Compound & Symmetry & Functional & Mean Bader charge (Fe) [e] & Mean Bader charge (Cr) [e] & Mean Bader charge (S) [e] \\
\hline
FeCr$_2$S$_4$ (iron chromium sulfide) & C2/m & r2SCAN & 1.15 & 1.39 & -0.98 \\